Simulation summary

Calculations on V5AuC2 (vanadium gold carbide) (Immm, #71) with vdW-DF-cx yield an average DOS within approximately ±0.2 eV of the Fermi level of 0.699 states/eV per atom.
With r²SCAN, we obtain for RuPd2Si4 (ruthenium palladium silicide) (R-3m, #166) an average DOS within approximately ±0.2 eV of the Fermi level of 0.360 states/eV per atom.
With OFR2, we obtain for MoCr3Al2C2 (molybdenum chromium aluminum carbide) (P3m1, #156) (biaxial ε_∥ = -0.5%, (10-10) plane) an average DOS within approximately ±0.2 eV of the Fermi level of 0.720 states/eV per atom.
Calculations on FeCoPd6 intermetallic (P4/mmm, #123) (biaxial ε_∥ = -1.5%, (001) plane) with HSE06 yield an average DOS within approximately ±0.2 eV of the Fermi level of 0.452 states/eV per atom, a near-E_F spin polarization of -54.80 % and a maximum local spin moment of 3.799 Bohr magnetons.